Task: estimate the optB86b-vdW result for the (001) MgB4 surface (space group No. 62) (film 7.4 angstroms in thickness) (remark: doubtful: it includes the strain energy of another functional's geometry).
Answer: surface energy 2.5 J/m²